Calculated properties

r²SCAN predicts that hcp Ru (10-12)[1-210] symmetric tilt grain boundary containing Cl (solute coverage of one atom per 0.69 nm²) (remark: not checked against measurements) has a free-surface segregation energy from a substitutional site in bulk Ru (negative if bound) (solute left where the cleavage finds it) of -5.30 eV.